DFT results

At the PBEsol level, the (110) surface of RhPt3 in P4/mmm (3.9 Å film) shows a density of electronic states g(E) within roughly 0.2 eV on either side of the Fermi level of 1.582 states/eV per atom.
At the r2SCAN level, the (0001) surface plane of intermetallic Pt2AuSn4 in R-3m, #166 (d_slab = 9.2 Å) shows a density of electronic states g(E) within roughly 0.2 eV on either side of the Fermi level of 0.593 states/eV per atom.